| Compound | Symmetry | Case | Method | Distance from the Sb atom to its nearest neighbour, Zn (charge -1) [Å] | Displacement of the Sb atom from the lattice site (charge -1) [Å] |
|---|---|---|---|---|---|
| Zn<sub>7</sub>MgSe<sub>8</sub> | F-43m, No. 216 | Sb<sub>Zn</sub> center, atomically ordered alloy, substitution at the 4b Wyckoff site, 4 neighbouring Se atoms, average site–Se distance 2.47 Å | HSE06 hybrid DFT | 2.62 | 0.78 |